DFT results

Calculations on CaBiCr2O8 in F222 with r2SCAN+U yield a ⟨q_Bader⟩(Ca) of 1.66 e, a ⟨q_Bader⟩(Bi) of 2.15 e, a ⟨q_Bader⟩(Cr) of 2.15 e and a ⟨q_Bader⟩(O) of -1.01 e. With r2SCAN+U, we obtain for YCr4Cm3O12 in Pm a ⟨q_Bader⟩(Y) of 2.24 e, a ⟨q_Bader⟩(Cr) of 1.85 e, a Bader partial charge averaged over Cm sites of 2.11 e and a ⟨q_Bader⟩(O) of -1.33 e. Calculations on CsZnGaBr4 in P21/m with r2SCAN+rVV10 yield a ⟨q_Bader⟩(Cs) of 0.86 e, a ⟨q_Bader⟩(Zn) of 1.01 e, a ⟨q_Bader⟩(Ga) of 0.67 e and a ⟨q_Bader⟩(Br) of -0.64 e. Calculations on Ti5FeCo6 in Immm with r²SCAN yield a ⟨q_Bader⟩(Ti) of 1.33 e, a ⟨q_Bader⟩(Fe) of 0.12 e and a ⟨q_Bader⟩(Co) of -1.13 e. Calculations on La4Cu6MgS10 in P-1 with r²SCAN yield a ⟨q_Bader⟩(La) of 1.89 e, a ⟨q_Bader⟩(Cu) of 0.46 e, a ⟨q_Bader⟩(Mg) of 1.70 e and a ⟨q_Bader⟩(S) of -1.20 e. Calculations on Ru5AlGe4 in P4/mmm with r²SCAN yield a ⟨q_Bader⟩(Ru) of -0.72 e, a ⟨q_Bader⟩(Al) of 2.05 e and a ⟨q_Bader⟩(Ge) of 0.39 e. With r²SCAN, we obtain for MgInSn2 in P4/mmm a ⟨q_Bader⟩(Mg) of 1.46 e, a ⟨q_Bader⟩(In) of -0.16 e and a ⟨q_Bader⟩(Sn) of -0.65 e. Calculations on Rb2Pu3AsO12 in P-1 with r2SCAN+U yield a ⟨q_Bader⟩(Rb) of 0.92 e, a ⟨q_Bader⟩(Pu) of 2.68 e, a ⟨q_Bader⟩(As) of 2.90 e and a ⟨q_Bader⟩(O) of -1.07 e. Calculations on La2Zn2In in P4/mbm with r²SCAN yield a ⟨q_Bader⟩(La) of 1.16 e, a ⟨q_Bader⟩(Zn) of -0.73 e and a ⟨q_Bader⟩(In) of -0.86 e. Calculations on Nd4MgRu in F-43m with r²SCAN yield a ⟨q_Bader⟩(Nd) of 0.69 e, a ⟨q_Bader⟩(Mg) of -0.65 e and a ⟨q_Bader⟩(Ru) of -2.09 e. Calculations on RbKMnBr4 in P21/m with r2SCAN+U+rVV10 yield a ⟨q_Bader⟩(Rb) of 0.86 e, a ⟨q_Bader⟩(K) of 0.85 e, a ⟨q_Bader⟩(Mn) of 1.27 e and a ⟨q_Bader⟩(Br) of -0.75 e. With r2SCAN+rVV10, we obtain for ordered NbSe0.5S1.5 in R-3m a ⟨q_Bader⟩(Nb) of 1.77 e, a ⟨q_Bader⟩(Se) of -0.73 e and a ⟨q_Bader⟩(S) of -0.93 e.